Calculations on an O atom (in C6H19BHfN3O2; bonded to H and B; accepting an H bond from O) of the adsorbed product of the step B-O-H* + Hf(NMe2)4 → B-O-Hf(NMe2)3* + HNMe2 (earlier: BCl3 binds at O-H and loses Cl as HCl, then H2O replaces the grafted group's Cl with OH, releasing HCl (twice)) on (101) face of alpha-cristobalite SiO₂ carrying 4.9 hydroxyls per square nanometre as single silanols (θ = 0.61 nm⁻²) with r2SCAN on r2SCAN+rVV10 geometries (remark: the product may have lower forms) yield an initial-state Bader charge of O (no core hole) of -1.41 e, a Bader charge of O with the core hole (hole charge included) of -0.84 e and a Bader electron gain ΔN of the adsorbate in response to core ionization (overestimates the transferred charge) of 0.13.